Relaxed structures from a DFT study of W substituting for Al at the coincidence interface of RuAl(110) with Si-terminated 3C-SiC(111)

They can include metastable forms and reference structures, such as a clean host or a free molecule. Learned potentials proposed many of the starting structures, and made any amorphous part.

A slab (Al77C80Ru78Si80W, net moment 11.6 μB), relaxed in r2SCAN with the first 66 atoms held:
316
Lattice="-8.9482 8.4365 0 -5.9655 -12.6547 0 0 0 33.66" pbc="T T F"
Si -3.815 -3.89 14.043
Si -0.074 -0.059 14.044
Si -10.504 2.497 14.022
Si -5.266 -9.76 14.102
Si -7.515 -7.658 14.121
Si -4.512 -6.818 14.068
Si -9.772 -5.571 14.098
Si -6.78 -4.674 14.054
Si -11.979 -3.455 14.092
Si -9.026 -2.583 14.074
Si -6.049 -1.75 14.074
Si -3.044 -0.958 14.117
Si -11.249 -0.465 14.066
Si -8.294 0.38 14.081
Si -5.274 1.254 14.079
Si -2.323 2.077 14.072
Si -7.533 3.328 14.097
Si -4.564 4.195 14.066
Si -9.776 5.386 14.07
Si -6.815 6.277 14.053
C -4.012 -8.504 14.644
C -8.513 -4.281 14.636
C -10.742 -2.168 14.622
C -6.299 4.602 14.642
C -7.003 -9.369 14.675
C -9.242 -7.257 14.709
C -3.278 -5.556 14.661
C -11.516 -5.171 14.701
C -5.529 -3.414 14.696
C -2.553 -2.675 14.686
C -7.768 -1.312 14.749
C -4.812 -0.457 14.726
C -10.011 0.809 14.672
C -7.011 1.589 14.706
C -4.04 2.533 14.726
C -9.258 3.713 14.658
C -8.579 6.693 14.696
C -6.235 -6.356 14.803
C -13.73 -3.068 14.751
C -1.851 0.372 14.762
Ru -6.372 -0.106 16.366
Ru -6.388 -4.475 16.504
Ru -9.369 -4.341 16.546
Ru -3.488 -0.151 16.487
Ru -0.463 -0.214 16.475
Ru -9.481 -8.559 16.567
Ru -6.478 -8.618 16.611
Ru -12.351 -4.352 16.628
Ru -3.326 -4.41 16.563
Ru -9.439 -0.077 16.608
Al -11.008 1.851 16.601
Al -7.975 -6.51 16.725
Al -10.937 -6.439 16.668
Al -4.968 -2.362 16.663
Al -13.923 -2.303 16.742
Al -2.024 -2.256 16.685
Al -10.909 -2.214 16.676
Al -7.884 -2.237 16.699
Ru -12.575 -0.149 16.739
Al -7.847 1.945 16.654
Al -4.851 2.02 16.721
Ru -6.439 4.141 16.685
Al -7.944 6.161 16.658
Al -7.885 -10.7 16.758
Al -4.991 -6.472 16.762
Ru -9.382 3.953 16.754
Si -5.339 -9.701 6.504
Si -7.564 -7.611 6.519
Si -4.591 -6.765 6.51
Si -9.779 -5.51 6.52
Si -6.808 -4.667 6.521
Si -3.834 -3.812 6.505
Si -9.023 -2.555 6.514
Si -6.063 -1.706 6.512
Si -3.094 -0.865 6.515
Si -11.295 -0.419 6.507
Si -0.131 -0.042 6.513
Si -8.303 0.4 6.506
Si -5.321 1.243 6.515
Si -2.344 2.082 6.516
Si -10.543 2.509 6.501
Si -7.565 3.346 6.508
Si -4.574 4.193 6.519
Si -9.809 5.456 6.513
Si -6.839 6.286 6.514
Si -12.04 -3.395 6.851
C -7.062 -9.308 7.13
C -4.079 -8.464 7.121
C -9.297 -7.198 7.138
C -6.317 -6.359 7.139
C -3.332 -5.513 7.108
C -11.534 -5.098 7.105
C -8.546 -4.247 7.134
C -5.566 -3.402 7.125
C -13.781 -2.98 7.093
C -2.586 -2.558 7.128
C -10.78 -2.133 7.096
C -7.798 -1.291 7.132
C -4.82 -0.448 7.136
C -1.842 0.392 7.14
C -10.038 0.814 7.123
C -7.056 1.657 7.126
C -4.071 2.502 7.135
C -9.296 3.766 7.12
C -6.311 4.609 7.123
C -8.556 6.716 7.133
Si -7.055 -9.307 9.033
Si -4.072 -8.467 9.028
Si -9.287 -7.205 9.039
Si -6.307 -6.364 9.038
Si -3.326 -5.52 9.012
Si -8.535 -4.254 9.041
Si -5.557 -3.409 9.026
Si -2.583 -2.567 9.027
Si -7.788 -1.297 9.032
Si -4.815 -0.454 9.035
Si -1.84 0.384 9.039
Si -10.035 0.813 9.023
Si -7.051 1.653 9.026
Si -4.067 2.498 9.037
Si -9.293 3.757 9.021
Si -6.312 4.599 9.026
Si -8.555 6.705 9.037
Si -11.528 -5.102 9.066
Si -13.776 -2.983 9.06
Si -10.773 -2.138 9.063
C -6.555 -11.005 9.649
C -11.028 -6.79 9.648
C -5.056 -5.104 9.639
C -13.27 -4.681 9.648
C -2.078 -4.262 9.636
C -12.514 -1.73 9.646
C -9.524 -0.883 9.638
C -11.771 1.224 9.634
C -8.784 2.065 9.641
C -5.801 2.912 9.646
C -8.043 5.013 9.647
C -8.781 -8.895 9.661
C -5.802 -8.06 9.658
C -8.041 -5.947 9.662
C -10.274 -3.838 9.66
C -7.288 -2.992 9.652
C -4.313 -2.146 9.654
C -1.337 -1.307 9.659
C -6.545 -0.036 9.657
C -3.565 0.803 9.664
Si -5.049 -5.112 11.533
Si -2.075 -4.269 11.533
Si -9.524 -0.886 11.546
Si -11.764 1.212 11.535
Si -8.777 2.057 11.541
Si -5.797 2.916 11.546
Si -8.044 5.001 11.55
Si -6.545 -11.003 11.556
Si -8.778 -8.89 11.566
Si -5.79 -8.066 11.565
Si -11.029 -6.794 11.555
Si -8.032 -5.955 11.564
Si -13.264 -4.684 11.553
Si -10.27 -3.843 11.575
Si -7.284 -2.996 11.551
Si -4.31 -2.156 11.552
Si -12.502 -1.734 11.561
Si -1.335 -1.32 11.559
Si -6.543 -0.034 11.559
Si -3.561 0.801 11.565
C -3.81 -3.849 12.146
C -11.251 -0.473 12.144
C -10.515 2.471 12.134
C -5.283 -9.77 12.176
C -7.514 -7.635 12.196
C -4.548 -6.798 12.164
C -9.774 -5.544 12.182
C -6.776 -4.695 12.159
C -12.014 -3.436 12.172
C -9.008 -2.576 12.166
C -6.039 -1.73 12.176
C -3.068 -0.897 12.201
C -0.092 -0.045 12.161
C -8.276 0.367 12.167
C -5.287 1.23 12.178
C -2.311 2.06 12.175
C -7.527 3.307 12.17
C -4.55 4.177 12.154
C -9.775 5.423 12.16
C -6.809 6.278 12.155
Ru -6.45 -10.723 18.741
Al -7.958 -8.583 18.706
Ru -12.4 -6.477 18.74
Ru -3.459 -6.507 18.74
Ru -9.441 -6.444 18.728
Al -13.894 -4.378 18.742
Al -7.914 -4.359 18.679
Al -4.935 -4.38 18.679
Ru -9.409 -2.262 18.694
Ru -6.421 -2.257 18.668
Ru -12.41 -2.235 18.724
Ru -3.474 -2.239 18.698
Al -10.871 -0.156 18.749
Al -4.962 -0.154 18.695
Al -1.944 -0.174 18.727
Al -7.915 -0.147 18.704
Ru -3.438 1.927 18.742
Ru -9.436 1.998 18.667
Ru -6.419 1.953 18.695
Al -4.901 4.07 18.75
Ru -9.423 6.148 18.677
Al -5.021 -8.594 18.826
Ru -6.463 -6.477 18.767
Al -10.941 -4.347 18.764
Al -10.988 4.077 18.793
Al -7.886 4.072 18.832
Ru -9.41 -8.589 20.841
Al -10.913 -6.473 20.85
Ru -9.415 -4.353 20.84
Ru -6.438 -4.364 20.813
Ru -3.486 -4.372 20.843
Al -13.91 -2.26 20.835
Al -10.907 -2.255 20.827
Al -7.913 -2.255 20.801
Al -4.957 -2.257 20.827
Al -1.97 -2.268 20.822
Ru -3.46 -0.161 20.833
Ru -0.473 -0.167 20.834
Ru -9.409 -0.147 20.831
Ru -6.438 -0.149 20.813
Al -10.907 1.959 20.833
Al -7.939 1.961 20.816
Al -4.943 1.952 20.841
Al -7.928 6.166 20.835
Al -7.929 -10.716 20.861
Ru -6.475 -8.594 20.869
Al -7.954 -6.467 20.856
Al -4.949 -6.489 20.858
Ru -12.413 -4.367 20.857
Ru -12.402 -0.154 20.86
Ru -9.431 4.065 20.851
Ru -6.417 4.06 20.86
Al -10.909 -4.373 22.944
Al -7.925 -4.369 22.939
Al -4.964 -4.371 22.948
Ru -9.418 -2.256 22.95
Ru -3.461 -2.264 22.948
Al -4.952 -0.154 22.938
Al -1.967 -0.155 22.943
Al -10.907 -0.143 22.941
Al -7.925 -0.145 22.938
Ru -6.439 1.959 22.948
Al -10.922 4.06 22.945
Al -7.93 4.066 22.946
Ru -9.428 6.169 22.948
Ru -6.432 -10.702 22.968
Al -7.942 -8.591 22.972
Al -4.954 -8.585 22.952
Ru -12.408 -6.475 22.966
Ru -9.424 -6.471 22.972
Ru -6.446 -6.48 22.959
Ru -3.457 -6.481 22.967
Al -13.905 -4.377 22.954
Ru -12.406 -2.261 22.958
Ru -6.45 -2.257 22.951
Ru -9.419 1.955 22.957
Ru -3.46 1.954 22.96
Al -4.937 4.072 22.957
Ru -6.451 -4.364 25.044
Ru -3.459 -4.365 25.042
Ru -3.46 -0.154 25.041
Ru -0.475 -0.159 25.045
Ru -6.445 -0.147 25.04
Ru -9.426 4.063 25.044
Ru -6.439 4.07 25.046
Al -7.938 -10.701 25.064
Ru -9.426 -8.594 25.058
Ru -6.431 -8.595 25.052
Al -10.913 -6.49 25.07
Al -7.913 -6.502 25.069
Al -4.971 -6.457 25.063
Ru -12.405 -4.385 25.062
Ru -9.421 -4.382 25.06
Al -13.912 -2.267 25.079
W -10.911 -2.261 25.116
Al -7.915 -2.256 25.07
Al -4.947 -2.259 25.053
Al -1.969 -2.263 25.051
Ru -12.405 -0.137 25.062
Ru -9.421 -0.137 25.058
Al -10.915 1.969 25.062
Al -7.91 1.979 25.056
Al -4.952 1.957 25.056
Al -7.955 6.154 25.059
Al -7.936 -8.58 27.14
Al -4.971 -8.589 27.149
Ru -3.461 -6.496 27.148
Al -13.929 -4.37 27.141
Al -7.908 -4.37 27.147
Al -4.944 -4.378 27.129
Al -7.9 -0.153 27.139
Al -4.945 -0.155 27.125
Al -1.975 -0.147 27.127
Ru -9.41 1.944 27.145
Al -10.916 4.045 27.125
Al -7.934 4.067 27.129
Al -4.953 4.088 27.135
Ru -6.463 -10.694 27.157
Ru -12.422 -6.465 27.151
Ru -9.419 -6.462 27.156
Ru -6.439 -6.478 27.17
Al -10.915 -4.375 27.191
Ru -12.421 -2.263 27.181
Ru -9.404 -2.259 27.18
Ru -6.417 -2.264 27.151
Ru -3.448 -2.266 27.152
Al -10.911 -0.148 27.19
Ru -6.433 1.961 27.158
Ru -3.471 1.963 27.158
Ru -9.437 6.17 27.156

A slab (Al77C80Ru78Si80W, net moment 8.8 μB), relaxed in r2SCAN with the first 66 atoms held:
316
Lattice="-8.9482 8.4365 0 -5.9655 -12.6547 0 0 0 33.66" pbc="T T F"
Si -3.815 -3.89 14.043
Si -0.074 -0.059 14.044
Si -10.504 2.497 14.022
Si -5.266 -9.76 14.102
Si -7.515 -7.658 14.121
Si -4.512 -6.818 14.068
Si -9.772 -5.571 14.098
Si -6.78 -4.674 14.054
Si -11.979 -3.455 14.092
Si -9.026 -2.583 14.074
Si -6.049 -1.75 14.074
Si -3.044 -0.958 14.117
Si -11.249 -0.465 14.066
Si -8.294 0.38 14.081
Si -5.274 1.254 14.079
Si -2.323 2.077 14.072
Si -7.533 3.328 14.097
Si -4.564 4.195 14.066
Si -9.776 5.386 14.07
Si -6.815 6.277 14.053
C -4.012 -8.504 14.644
C -8.513 -4.281 14.636
C -10.742 -2.168 14.622
C -6.299 4.602 14.642
C -7.003 -9.369 14.675
C -9.242 -7.257 14.709
C -3.278 -5.556 14.661
C -11.516 -5.171 14.701
C -5.529 -3.414 14.696
C -2.553 -2.675 14.686
C -7.768 -1.312 14.749
C -4.812 -0.457 14.726
C -10.011 0.809 14.672
C -7.011 1.589 14.706
C -4.04 2.533 14.726
C -9.258 3.713 14.658
C -8.579 6.693 14.696
C -6.235 -6.356 14.803
C -13.73 -3.068 14.751
C -1.851 0.372 14.762
Ru -6.372 -0.106 16.366
Ru -6.388 -4.475 16.504
Ru -9.369 -4.341 16.546
Ru -3.488 -0.151 16.487
Ru -0.463 -0.214 16.475
Ru -9.481 -8.559 16.567
Ru -6.478 -8.618 16.611
Ru -12.351 -4.352 16.628
Ru -3.326 -4.41 16.563
Ru -9.439 -0.077 16.608
Al -11.008 1.851 16.601
Al -7.975 -6.51 16.725
Al -10.937 -6.439 16.668
Al -4.968 -2.362 16.663
Al -13.923 -2.303 16.742
Al -2.024 -2.256 16.685
Al -10.909 -2.214 16.676
Al -7.884 -2.237 16.699
Ru -12.575 -0.149 16.739
Al -7.847 1.945 16.654
Al -4.851 2.02 16.721
Ru -6.439 4.141 16.685
Al -7.944 6.161 16.658
Al -7.885 -10.7 16.758
Al -4.991 -6.472 16.762
Ru -9.382 3.953 16.754
Si -5.339 -9.701 6.505
Si -7.564 -7.611 6.518
Si -4.591 -6.765 6.51
Si -9.779 -5.51 6.52
Si -6.809 -4.667 6.521
Si -3.834 -3.812 6.505
Si -9.023 -2.555 6.514
Si -6.063 -1.706 6.511
Si -3.094 -0.865 6.515
Si -11.295 -0.419 6.506
Si -0.131 -0.042 6.513
Si -8.303 0.4 6.506
Si -5.321 1.243 6.515
Si -2.344 2.082 6.516
Si -10.543 2.509 6.501
Si -7.565 3.346 6.508
Si -4.574 4.193 6.519
Si -9.809 5.456 6.513
Si -6.838 6.286 6.513
Si -12.04 -3.395 6.85
C -7.062 -9.308 7.13
C -4.078 -8.464 7.121
C -9.297 -7.198 7.139
C -6.317 -6.359 7.139
C -3.332 -5.513 7.109
C -11.534 -5.098 7.105
C -8.546 -4.247 7.134
C -5.566 -3.402 7.125
C -13.781 -2.98 7.093
C -2.586 -2.558 7.128
C -10.78 -2.133 7.096
C -7.798 -1.291 7.132
C -4.82 -0.448 7.136
C -1.842 0.392 7.14
C -10.038 0.814 7.123
C -7.056 1.657 7.126
C -4.071 2.502 7.135
C -9.296 3.766 7.12
C -6.311 4.609 7.123
C -8.556 6.716 7.134
Si -7.054 -9.307 9.033
Si -4.072 -8.467 9.028
Si -9.287 -7.205 9.039
Si -6.307 -6.364 9.038
Si -3.326 -5.52 9.012
Si -8.535 -4.254 9.041
Si -5.557 -3.409 9.026
Si -2.583 -2.567 9.027
Si -7.788 -1.297 9.032
Si -4.814 -0.454 9.035
Si -1.84 0.384 9.039
Si -10.035 0.813 9.023
Si -7.051 1.653 9.027
Si -4.067 2.498 9.037
Si -9.293 3.757 9.021
Si -6.312 4.599 9.026
Si -8.555 6.705 9.037
Si -11.528 -5.102 9.066
Si -13.776 -2.983 9.06
Si -10.773 -2.138 9.063
C -6.555 -11.005 9.649
C -11.028 -6.79 9.648
C -5.056 -5.104 9.639
C -13.27 -4.681 9.648
C -2.078 -4.262 9.636
C -12.514 -1.73 9.646
C -9.524 -0.882 9.638
C -11.771 1.224 9.634
C -8.784 2.065 9.641
C -5.801 2.912 9.646
C -8.043 5.013 9.647
C -8.781 -8.895 9.661
C -5.801 -8.06 9.658
C -8.041 -5.947 9.662
C -10.274 -3.838 9.66
C -7.288 -2.992 9.652
C -4.313 -2.146 9.654
C -1.337 -1.307 9.659
C -6.545 -0.036 9.657
C -3.565 0.803 9.664
Si -5.049 -5.112 11.533
Si -2.075 -4.269 11.533
Si -9.524 -0.885 11.546
Si -11.764 1.212 11.535
Si -8.776 2.058 11.541
Si -5.797 2.916 11.546
Si -8.044 5.001 11.55
Si -6.544 -11.003 11.556
Si -8.778 -8.89 11.566
Si -5.79 -8.066 11.565
Si -11.029 -6.794 11.555
Si -8.032 -5.955 11.564
Si -13.264 -4.684 11.553
Si -10.27 -3.843 11.575
Si -7.284 -2.996 11.551
Si -4.31 -2.156 11.552
Si -12.502 -1.734 11.561
Si -1.335 -1.32 11.559
Si -6.543 -0.034 11.559
Si -3.561 0.801 11.565
C -3.81 -3.849 12.146
C -11.251 -0.473 12.144
C -10.515 2.471 12.134
C -5.283 -9.77 12.176
C -7.514 -7.635 12.196
C -4.548 -6.798 12.164
C -9.774 -5.544 12.182
C -6.776 -4.695 12.16
C -12.014 -3.436 12.172
C -9.008 -2.576 12.166
C -6.039 -1.73 12.176
C -3.068 -0.897 12.201
C -0.092 -0.045 12.161
C -8.276 0.367 12.167
C -5.287 1.23 12.178
C -2.311 2.06 12.176
C -7.527 3.307 12.17
C -4.55 4.177 12.154
C -9.775 5.423 12.16
C -6.809 6.278 12.155
Ru -6.447 -10.723 18.744
Al -7.957 -8.584 18.705
Ru -12.4 -6.478 18.74
Ru -3.459 -6.504 18.741
Ru -9.441 -6.446 18.727
Al -13.896 -4.378 18.743
Al -7.913 -4.361 18.679
Al -4.936 -4.379 18.68
Ru -9.408 -2.263 18.696
Ru -6.422 -2.259 18.671
Ru -12.409 -2.237 18.726
Ru -3.475 -2.239 18.699
Al -10.868 -0.157 18.74
Al -4.962 -0.155 18.698
Al -1.944 -0.174 18.729
Al -7.914 -0.148 18.706
Ru -3.438 1.926 18.742
Ru -9.437 1.997 18.67
Ru -6.42 1.951 18.695
Al -4.901 4.068 18.746
Ru -9.424 6.147 18.677
Al -5.022 -8.595 18.822
Ru -6.464 -6.477 18.766
Al -10.939 -4.348 18.761
Al -10.987 4.077 18.793
Al -7.891 4.071 18.826
Ru -9.412 -8.591 20.836
Al -10.914 -6.476 20.848
Ru -9.413 -4.36 20.836
Ru -6.439 -4.362 20.815
Ru -3.486 -4.37 20.845
Al -13.899 -2.26 20.848
Al -10.904 -2.258 20.83
Al -7.924 -2.255 20.818
Al -4.956 -2.256 20.83
Al -1.97 -2.267 20.824
Ru -6.439 -0.151 20.817
Ru -3.459 -0.162 20.837
Ru -0.472 -0.166 20.835
Ru -12.392 -0.148 20.844
Ru -9.413 -0.142 20.827
Al -10.905 1.963 20.832
Al -7.939 1.96 20.815
Al -4.946 1.951 20.841
Ru -6.426 4.059 20.849
Al -7.935 6.166 20.834
Al -7.93 -10.716 20.865
Ru -6.472 -8.595 20.864
Al -7.949 -6.472 20.858
Al -4.953 -6.487 20.855
Ru -12.411 -4.374 20.852
Ru -9.431 4.066 20.852
Al -4.925 -8.59 22.921
Al -10.905 -4.373 22.947
Al -7.926 -4.375 22.942
Al -10.911 -0.153 22.948
Al -7.931 -0.153 22.94
Al -4.951 -0.154 22.944
Al -1.968 -0.151 22.946
Ru -6.447 1.951 22.949
Al -10.919 4.066 22.948
Al -4.966 4.067 22.927
Ru -6.434 -10.691 22.97
Al -7.943 -8.592 22.957
Ru -12.413 -6.475 22.956
Ru -9.43 -6.489 22.968
Ru -6.44 -6.492 22.968
Ru -3.45 -6.475 22.956
Al -13.906 -4.369 22.954
Al -4.963 -4.373 22.953
Ru -12.398 -2.266 22.951
Ru -9.417 -2.261 22.952
Ru -6.445 -2.261 22.953
Ru -3.459 -2.264 22.954
Ru -9.421 1.958 22.955
Ru -3.467 1.963 22.967
Al -7.927 4.067 22.951
Ru -9.429 6.172 22.956
Al -7.933 -10.726 25.044
Al -7.935 -6.453 25.045
Ru -12.404 -4.37 25.043
Ru -3.456 -4.367 25.044
Ru -9.426 -0.151 25.04
Ru -6.444 -0.159 25.042
Ru -9.42 4.062 25.044
Ru -9.424 -8.592 25.073
Ru -6.443 -8.588 25.071
Al -10.928 -6.475 25.053
Al -4.937 -6.47 25.053
Ru -9.423 -4.371 25.053
Ru -6.444 -4.371 25.057
Al -13.883 -2.268 25.051
Al -10.918 -2.256 25.063
Al -7.937 -2.263 25.067
Al -4.951 -2.264 25.065
Al -1.964 -2.262 25.068
Ru -12.427 -0.15 25.052
Ru -3.46 -0.154 25.054
Ru -0.476 -0.153 25.056
Al -4.967 1.945 25.053
Al -10.918 1.954 25.065
Al -7.925 1.958 25.064
Ru -6.421 4.064 25.053
Al -7.928 6.168 25.066
W -7.931 -8.591 27.082
Al -13.878 -4.393 27.135
Al -10.932 -4.351 27.135
Al -7.941 -4.378 27.141
Al -4.934 -4.347 27.136
Al -7.939 -0.16 27.126
Al -4.967 -0.179 27.135
Al -10.916 -0.15 27.129
Al -1.96 -0.148 27.139
Al -10.91 4.071 27.128
Al -7.93 4.061 27.131
Ru -6.434 -10.659 27.162
Al -4.926 -8.579 27.2
Ru -12.383 -6.488 27.163
Ru -9.431 -6.521 27.163
Ru -6.44 -6.51 27.164
Ru -3.471 -6.472 27.16
Ru -12.429 -2.256 27.161
Ru -9.434 -2.265 27.16
Ru -6.451 -2.272 27.16
Ru -3.451 -2.254 27.16
Ru -6.428 1.943 27.162
Ru -9.423 1.957 27.153
Ru -3.459 1.987 27.163
Al -4.973 4.053 27.202
Ru -9.413 6.177 27.159
